amorphous Ge17Te45Se38 was studied in r2SCAN+rVV10 (remark: a learned potential made the glass), where its volumetric mass density equals 4.96 g/cm³.